Computed values

Compound & Space group & Case & Functional & Remark & net spin magnetic moment per cell [Bohr magnetons] \\
\hline
MoSSe & P3m1 & neutral Mo vacancy (site 1 of 4), 36-atom cell & DFT-LDA & doubtful & 0.000 \\